Computed values

Ir1 O2 (P42/mnm), point defect Mg_i | PBEsol on r2SCAN geometries (remark: not checked against measurements) | solution energy of Mg relative to bulk Mg -0.18 eV